tetragonal Zn2BaGeSi (I4mm), neutral Si-on-Zn antisite, 25-atom host supercell by HSE → density of states within about 0.4 eV of the Fermi energy 0.222 states/eV per atom
Ca3IrNi6B2 (C2/m) by r²SCAN+rVV10 → density of states within about 0.4 eV of the Fermi energy 0.512 states/eV per atom
rhombohedral AlRh3La2 (R-3m), neutral La-on-Al antisite, 24-atom host supercell by HSE → density of states within about 0.4 eV of the Fermi energy 0.391 states/eV per atom
rhombohedral In2Ti5N3 (R-3m) by N12 → density of states within about 0.4 eV of the Fermi energy 0.544 states/eV per atom
Ag2AuSn (P4/mmm), neutral Au vacancy, 32-atom cell by r²SCAN → density of states within about 0.4 eV of the Fermi energy 0.313 states/eV per atom
monoclinic Zr4N5 (C2/m) by TASK → density of states within about 0.4 eV of the Fermi energy 0.196 states/eV per atom
WCr7 (R-3m) by r²SCAN → density of states within about 0.4 eV of the Fermi energy 0.690 states/eV per atom
TiNb2Ge6 (C222), neutral Nb vacancy, 36-atom cell by BLYP → density of states within about 0.4 eV of the Fermi energy 0.388 states/eV per atom
tetragonal Pd5Ti3 (P4/mmm), In atom occupying a Ti lattice site (next to 9 Pd and 5 Ti), 8.33% In-doped by HISS → density of states within about 0.4 eV of the Fermi energy 0.393 states/eV per atom
hexagonal Ni3BaGe2 (P63/mmc), neutral Ge-on-Ni antisite (12-fold site), 36-atom host supercell by r²SCAN → density of states within about 0.4 eV of the Fermi energy 0.589 states/eV per atom
tetragonal Ni2PdS4 (I41/amd), Zn atom occupying a Ni lattice site, 1 out of 8 by vdW-DF3-opt1 → density of states within about 0.4 eV of the Fermi energy 0.553 states/eV per atom
monoclinic IrLaO4 (P21/c), Co atom occupying an Ir lattice site, 1 out of 4 by r²SCAN (remark: doubtful: the cells may be in different spin or electronic states, so their differences needn't come from the stated change) → density of states within about 0.4 eV of the Fermi energy 0.271 states/eV per atom
monoclinic GaIr2Ti8 (C2/m) by r²SCAN → density of states within about 0.4 eV of the Fermi energy 0.986 states/eV per atom
monoclinic SiGe17C2 (Pm), far configuration by r²SCAN → density of states within about 0.4 eV of the Fermi energy 0.069 states/eV per atom, defect pairing energy (negative when pairing is favourable) 0.003 eV
tetragonal Co8Rh (I4/mmm), neutral Co vacancy (next to 11 Co and 1 Rh), 27-atom host supercell by HSE (remark: doubtful: the cells may be in different spin or electronic states, so their differences needn't come from the stated change) → density of states within about 0.4 eV of the Fermi energy 0.346 states/eV per atom, spin polarisation near the Fermi level -31.16 %, net magnetic moment of the simulation cell (spin only) 47.28 μ_B, maximum local spin moment 2.157 μ_B
monoclinic NbMoAs3 (C2/m), neutral Mo-on-Nb antisite, 30-atom host supercell by r²SCAN → density of states within about 0.4 eV of the Fermi energy 0.455 states/eV per atom
orthorhombic SnPdCu2 (Pmn21) by r²SCAN → density of states within about 0.4 eV of the Fermi energy 0.338 states/eV per atom
rhombohedral Al3Cu (R-3m) by HSE → density of states within about 0.4 eV of the Fermi energy 0.334 states/eV per atom
TaMnRuGa (F-43m), neutral Ta vacancy, 32-atom cell by r²SCAN (remark: doubtful) → density of states within about 0.4 eV of the Fermi energy 0.381 states/eV per atom, spin polarisation near the Fermi level 71.65 %, net magnetic moment of the simulation cell (spin only) 11 μ_B, maximum local spin moment 3.789 μ_B
hexagonal Pb3La5S (P63/mcm), neutral N interstitial, 36-atom host supercell by HSE → density of states within about 0.4 eV of the Fermi energy 0.428 states/eV per atom
tetragonal Mo2Nb3 (I4/mmm), Fe atom occupying a Mo lattice site, 1 out of 10 by AM05 → density of states within about 0.4 eV of the Fermi energy 0.740 states/eV per atom
monoclinic Ni3Pd3Co2 (Cm) by r²SCAN → density of states within about 0.4 eV of the Fermi energy 1.002 states/eV per atom, spin polarisation near the Fermi level -72.00 %, maximum local spin moment 2.114 μ_B
triclinic Al9CoMo2 (P1), neutral Co-on-Al antisite (site 1 of 5), 36-atom host supercell by r²SCAN → density of states within about 0.4 eV of the Fermi energy 0.424 states/eV per atom, spin polarisation near the Fermi level -4.10 %, net magnetic moment of the simulation cell (spin only) 8.24 μ_B, maximum local spin moment 1.639 μ_B
cubic Pd3Ba4 (I-43d), neutral Pd vacancy, 28-atom host supercell by BEEF-vdW → density of states within about 0.4 eV of the Fermi energy 0.602 states/eV per atom